First-principles data

r2SCAN with HSE06 band edges gives a crystalline MoW gate on amorphous ZrO₂, with 4.5 O/nm² at the interface (remark: a learned potential made the glass; doubtful) a p-type Schottky barrier of 3.829 eV. r2SCAN with HSE06 band edges gives an AlBa gate on amorphous ZrO₂ (remark: a learned potential made the glass; doubtful) a p-type Schottky barrier of 4.349 eV. r2SCAN with HSE06 band edges gives Ga3Cu on amorphous SiO2 (remark: a learned potential made the glass; doubtful) a p-type Schottky barrier of 5.156 eV. r2SCAN+rVV10 with HSE06 band edges predicts that a Pnma PdSi(111) contact on Cmc2₁ Bi₂GeO₅(110) (remark: this method failed a lab check: a barrier's change between two metals on one substrate) has a p-type Schottky barrier of 2.99 eV. r2SCAN with HSE06 band edges gives a crystalline ReRh gate on amorphous HfO₂, with 2 O/nm² at the interface (remark: a learned potential made the glass; doubtful) a p-type Schottky barrier of 3.174 eV. r2SCAN with HSE06 band edges gives a largely disordered Al₃Ir gate on amorphous Al₂O₃, with 7 O/nm² at the interface (remark: a learned potential made the glass; doubtful) a p-type Schottky barrier of 4.947 eV. r2SCAN with HSE06 band edges predicts that a crystalline Ti₃Ir gate on amorphous Al₂O₃, with 2 O/nm² at the interface (remark: a learned potential made the glass; doubtful) has a p-type Schottky barrier of 4.339 eV. r2SCAN with HSE06 band edges predicts that a LuTi gate on amorphous HfO₂ (remark: a learned potential made the glass; doubtful) has a p-type Schottky barrier of 4.571 eV. r2SCAN with HSE06 band edges gives a crystalline CrRu gate on amorphous Al₂O₃, with 7 O/nm² at the interface (remark: a learned potential made the glass; doubtful) a p-type Schottky barrier of 3.241 eV. r2SCAN with HSE06 band edges predicts that a CuPt gate on amorphous ZrO₂ (remark: a learned potential made the glass; doubtful) has a p-type Schottky barrier of 3.173 eV. r2SCAN with HSE06 band edges gives a crystalline ReTa gate on amorphous Al₂O₃, with 4.5 O/nm² at the interface (remark: a learned potential made the glass; doubtful) a p-type Schottky barrier of 3.751 eV. r2SCAN with HSE06 band edges gives crystalline HfMoC2 on amorphous Al2O3 with 4.5 O/nm² between them (remark: a learned potential made the glass; doubtful) a p-type Schottky barrier of 4.19 eV. r2SCAN with HSE06 band edges gives a ReRh gate on amorphous SiO₂ (remark: a learned potential made the glass; doubtful) a p-type Schottky barrier of 4.886 eV. r2SCAN with HSE06 band edges gives a crystalline Tc₃Ta gate on amorphous HfO₂, with 2 O/nm² at the interface (remark: a learned potential made the glass; doubtful) a p-type Schottky barrier of 3.634 eV. r2SCAN with hybrid band edges gives a film of amorphous Si₀.₇Ca₀.₃O₁.₇ on 4H-SiC (remark: a learned potential made the glass) a valence-edge offset (barrier for holes) of 2.509 eV. r2SCAN with HSE06 band edges gives a W₃Os gate on amorphous ZrO₂ (remark: a learned potential made the glass; doubtful) a p-type Schottky barrier of 3.743 eV.